First-principles data

| formula | case | functional | remark | result |
|---|---|---|---|---|
| aqueous cleavage of the Si-Si bond of Si(SiH3)(CH3)(OH)-SiH3 (a cluster model of silicon with carbon) by water | 3 further explicit waters, in pure water, an alternative to the lowest path found, direct path with no adduct | PBE0-D3(BJ)/SMD//B3LYP-D4 | this method missed its lab check | Gibbs energy barrier at 25 °C (largest rise from the reactants or any minimum reached first) 109.8 kJ/mol |
| the aqueous oxidation of the Si-Si bond of SiH(OH)-SiH2 in the ring SiH(OH)(SiH2)4 (a cluster model of amorphous silicon) by H2O2 | 3 further explicit waters, etchant at 1 mol/L, an alternative to the lowest path found, multistep oxidation | PBE0-D3(BJ)/SMD//B3LYP-D4 | this method missed its lab check | Gibbs energy barrier at 25 °C (largest rise from the reactants or any minimum reached first) 72.4 kJ/mol |
| the aqueous cleavage of the Ge-O bond of Ge(OH)3-OH by HCl | 3 further explicit waters, etchant at 1 mol/L, its parts already together, an alternative to the lowest path found, associative path | r2SCAN-D4/SMD//B3LYP-D4 | this method missed its lab check | Gibbs energy barrier at 25 °C (largest rise from the reactants or any minimum reached first) 24.7 kJ/mol |
| the aqueous cleavage of the Si-Si bond of Si(OH)3-SiH3 (a cluster model of silicon) by HF with HCl | 3 further explicit waters, etchant at 1 mol/L, its parts already together, associative path | ωB97M-V/C-PCM//B3LYP-D4 | this method missed its lab check | Gibbs energy barrier at 25 °C (largest rise from the reactants or any minimum reached first) 107.0 kJ/mol; log10 of the Eyring rate per bond in s⁻¹ (25 °C, 1 mol/L of preassociated etchant) -6.0 |
| aqueous cleavage of the Si-O bond of SiF3-OAs(OH)2 (a cluster model of arsenic-doped oxide) by acid hydrolysis with H3O⁺ | 3 further explicit waters, etchant at 1 mol/L, associative path | PBE0-D3(BJ)/SMD//B3LYP-D4 | this method missed its lab check; probably too high, as the hydronium must stay beside the bond | Gibbs energy barrier at 25 °C (largest rise from the reactants or any minimum reached first) 52.7 kJ/mol; log10 of the Eyring rate per bond in s⁻¹ (25 °C, 1 mol/L of etchant) 3.6 |
| aqueous oxidation of the Ge-Ge bond of GeH2(GeH3)-GeH3 (a cluster model of germanium) by peracetic acid with HF | 3 further explicit waters, etchant at 1 mol/L, its parts already together, one-step oxidation | PBE0-D3(BJ)/SMD//B3LYP-D4 | this method missed its lab check; B3LYP-D4 and ωB97M-V disagree, so the saddle may be misplaced; ωB97M-V's barriers for Ge and SiGe are far above those from measured etch rates | Gibbs energy barrier at 25 °C (largest rise from the reactants or any minimum reached first) 129.0 kJ/mol; log10 of the Eyring rate per bond in s⁻¹ (25 °C, 1 mol/L of preassociated etchant) -9.8 |
| the aqueous cleavage of the Si-O bond of Si(OH)3-OSi(OH)3 (a cluster model of SiO2) by H2F3⁻ | 3 further explicit waters, etchant at 1 mol/L, associative path | PBE0-D3(BJ)/SMD//B3LYP-D4 | this method missed its lab check | Gibbs energy barrier at 25 °C (largest rise from the reactants or any minimum reached first) 41.7 kJ/mol; log10 of the Eyring rate per bond in s⁻¹ (25 °C, 1 mol/L of etchant) 5.5 |
| Ge–H bond cleavage in the germanium cluster model Ge(GeH3)2F-H by HF2⁻ in aqueous solution | 3 further explicit waters, etchant at 1 mol/L, an alternative to the lowest path found, direct path with no adduct | ωB97M-V/SMD//B3LYP-D4 | this method missed its lab check; ωB97M-V's barriers for Ge and SiGe are far above those from measured etch rates | Gibbs energy barrier at 25 °C (largest rise from the reactants or any minimum reached first) 120.0 kJ/mol |
| aqueous Hf(OH)3-OHf(OH)3 + HF2⁻ reaction (Hf–O cleavage, HfO2 cluster model) | 3 further explicit waters, etchant at 1 mol/L, an alternative to the lowest path found, a path on which the metal first binds the new group | ωB97M-V/C-PCM//B3LYP-D4 | this method missed its lab check; the metal has fewer neighbors than in many solids, so may react far more easily than its film; the metal may hold too few waters; ωB97M-V's barriers on metals are below measured ones; forms with a further bridge, which can be much lower, were left out | Gibbs energy barrier at 25 °C (largest rise from the reactants or any minimum reached first) 54.0 kJ/mol |
| aqueous hydrolysis of the Si-N bond of SiF3-N(SiH3)2 (Si3N4 cluster model) assisted by F⁻ | 3 further explicit waters, etchant at 1 mol/L, a second alternative to the lowest path found, associative path | ωB97M-V/C-PCM//B3LYP-D4 | this method missed its lab check; rough, as a constrained structure stands in for a saddle; ωB97M-V's Si-N barriers are far below those from measured etch rates | Gibbs energy barrier at 25 °C (largest rise from the reactants or any minimum reached first) 70.3 kJ/mol |
| aqueous In-O scission with the HF/H3O⁺ pair as the etchant (InF2(H2O)-OIn(OH)2(H2O) cluster for In2O3) | 3 further explicit waters, etchant at 1 mol/L, its parts already together, an alternative to the lowest path found, a path on which the metal first binds the new group | LC-ωPBE-D3(BJ)/SMD//B3LYP-D4 | this method missed its lab check; the metal has fewer neighbors than in many solids, so may react far more easily than its film; the metal may hold too few waters; ωB97M-V's barriers on metals are below measured ones; forms with a further bridge, which can be much lower, were left out | Gibbs energy barrier at 25 °C (largest rise from the reactants or any minimum reached first) 64.3 kJ/mol |
| the aqueous cleavage of the Zr-O bond of ZrF3-OZr(OH)3 (a cluster model of ZrO2) by H3PO4 | 3 further explicit waters, etchant at 1 mol/L, an alternative to the lowest path found, a path on which the metal first binds the new group | ωB97M-V/SMD//B3LYP-D4 | this method missed its lab check; the metal has fewer neighbors than in many solids, so may react far more easily than its film; the metal may hold too few waters; ωB97M-V's barriers on metals are below measured ones; forms with a further bridge, which can be much lower, were left out | Gibbs energy barrier at 25 °C (largest rise from the reactants or any minimum reached first) 67.1 kJ/mol |
| aqueous Sn–N bond cleavage by H2O2 (O–O bond intact) in the Sn(OH)3-NHSn(OH)3 cluster model of an oxidized tin nitride surface | 3 further explicit waters, etchant at 1 mol/L, an alternative to the lowest path found, a path on which the metal first binds the new group | LC-ωPBE-D3(BJ)/SMD//B3LYP-D4 | this method missed its lab check; the metal has fewer neighbors than in many solids, so may react far more easily than its film; the metal may hold too few waters; ωB97M-V's barriers on metals are below measured ones; forms with a further bridge, which can be much lower, were left out | Gibbs energy barrier at 25 °C (largest rise from the reactants or any minimum reached first) 116.7 kJ/mol |
| Si-C bond scission in Si(OSiH3)3-CH3 (low-k SiCOH cluster model) by aqueous F⁻ in the presence of NH4⁺ | 3 further explicit waters, etchant at 1 mol/L, its parts already together, direct path with no adduct | LC-ωPBE-D3(BJ)/SMD//B3LYP-D4 | this method missed its lab check | Gibbs energy barrier at 25 °C (largest rise from the reactants or any minimum reached first) 187.5 kJ/mol; log10 of the Eyring rate per bond in s⁻¹ (25 °C, 1 mol/L of preassociated etchant) -20.1 |
| cleavage of the Si–Si bond in the Si cluster model Si(SiH3)3-SiH3 by HF in water | 3 further explicit waters, etchant at 1 mol/L, associative path | r2SCAN-D4/SMD//B3LYP-D4 | this method missed its lab check | Gibbs energy barrier at 25 °C (largest rise from the reactants or any minimum reached first) 146.5 kJ/mol; log10 of the Eyring rate per bond in s⁻¹ (25 °C, 1 mol/L of etchant) -12.9 |
| aqueous cleavage of the Sn-O bond of Sn(OH)3-OZn(OH)(H2O)2 (a cluster model of an oxide of In, Ga, Zn or Sn, such as IGZO or ITO) by H3PO4 | 3 further explicit waters, etchant at 1 mol/L, a path on which the metal first binds the new group | LC-ωPBE-D3(BJ)/SMD//B3LYP-D4 | this method missed its lab check; the metal has fewer neighbors than in many solids, so may react far more easily than its film; the metal may hold too few waters; ωB97M-V's barriers on metals are below measured ones; forms with a further bridge, which can be much lower, were left out | Gibbs energy barrier at 25 °C (largest rise from the reactants or any minimum reached first, even off the path) 57.9 kJ/mol; log10 of the Eyring rate per bond in s⁻¹ (25 °C, 1 mol/L of etchant) 2.6 |
| aqueous-phase oxidation of InCl2(H2O)-SbH2 (a model cluster for InSb) with H2O2 at the In-Sb bond | 3 further explicit waters, etchant at 1 mol/L, multistep oxidation | PBE0-D3(BJ)/SMD//B3LYP-D4 | this method missed its lab check; B3LYP-D4 and ωB97M-V disagree, so the saddle may be misplaced; the metal has fewer neighbors than in many solids, so may react far more easily than its film; the metal may hold too few waters; ωB97M-V's barriers on metals are below measured ones | Gibbs energy barrier at 25 °C (largest rise from the reactants or any minimum reached first) 92.4 kJ/mol; log10 of the Eyring rate per bond in s⁻¹ (25 °C, 1 mol/L of etchant) -3.4 |
| reaction of the F⁻ anion with the silicon nitride model compound Si(OH)3-NH2 to break the Si–N bond under aqueous conditions | no further explicit waters, etchant at 1 mol/L, associative path | ωB97M-V/C-PCM//B3LYP-D4 | this method missed its lab check; with so few waters the separated reactants lie too high, so the etchant seems too reactive; ωB97M-V's Si-N barriers are far below those from measured etch rates | Gibbs energy barrier at 25 °C (largest rise from the reactants or any minimum reached first) 72.1 kJ/mol; log10 of the Eyring rate per bond in s⁻¹ (25 °C, 1 mol/L of etchant) 0.2 |
| rupture of the Si–Br bond in SiH3-Br by hydrolysis in aqueous medium with HF as promoter | 3 further explicit waters, etchant at 1 mol/L, an alternative to the lowest path found, associative path | ωB97M-V/SMD//B3LYP-D4 | this method missed its lab check | Gibbs energy barrier at 25 °C (largest rise from the reactants or any minimum reached first) 42.8 kJ/mol |
| the aqueous cleavage of the Sc-N bond of Sc(OH)2(H2O)-NHSc(OH)2(H2O) (a cluster model of ScN) by water | 3 further explicit waters, in pure water, hydrolysis | ωB97M-V/SMD//B3LYP-D4 | this method missed its lab check; the metal has fewer neighbors than in many solids, so may react far more easily than its film; the metal may hold too few waters; ωB97M-V's barriers on metals are below measured ones; forms with a further bridge, which can be much lower, were left out | Gibbs energy barrier at 25 °C (largest rise from the reactants or any minimum reached first) 56.9 kJ/mol; log10 of the Eyring rate per bond in s⁻¹ (25 °C, in pure water) 2.8 |
| the aqueous cleavage of the Ge-Sn bond of GeF3-SnH3 (a cluster model of GeSn) by HF | 3 further explicit waters, etchant at 1 mol/L, a second alternative to the lowest path found, associative path | ωB97M-V/C-PCM//B3LYP-D4 | this method missed its lab check | Gibbs energy barrier at 25 °C (largest rise from the reactants or any minimum reached first) 197.5 kJ/mol |
| aqueous cleavage of the Zn-O bond of Zn(OH)(H2O)2-OZn(OH)(H2O)2 (a cluster model of an oxide of In, Ga, Zn or Sn, such as IGZO or ITO) by acid hydrolysis with H3O⁺ | 3 further explicit waters, etchant at 1 mol/L, hydrolysis | PBE0-D3(BJ)/SMD//B3LYP-D4 | this method missed its lab check; a structure keeps a stray imaginary mode; the metal has fewer neighbors than in many solids, so may react far more easily than its film; the metal may hold too few waters; ωB97M-V's barriers on metals are below measured ones; forms with a further bridge, which can be much lower, were left out | Gibbs energy barrier at 25 °C (largest rise from the reactants or any minimum reached first) 29.2 kJ/mol; log10 of the Eyring rate per bond in s⁻¹ (25 °C, 1 mol/L of etchant) 7.7 |
| cleavage of the Si–C bond in SiF3-CH3, a molecular model of low-k organosilicate glass, by the HF2⁻ ion in water | 4 further explicit waters, etchant at 1 mol/L, associative path | r2SCAN-D4/SMD//B3LYP-D4 | this method missed its lab check | Gibbs energy barrier at 25 °C (largest rise from the reactants or any minimum reached first) 94.3 kJ/mol; log10 of the Eyring rate per bond in s⁻¹ (25 °C, 1 mol/L of etchant) -3.7 |
| aqueous cleavage of the Si-O bond of SiF2-O in the ring SiF2O(SiH2O)2 (a cluster model of strained SiO2) by water | 3 further explicit waters, in pure water, an alternative to the lowest path found, associative path | ωB97M-V/C-PCM//B3LYP-D4 | this method missed its lab check | Gibbs energy barrier at 25 °C (largest rise from the reactants or any minimum reached first) 44.2 kJ/mol |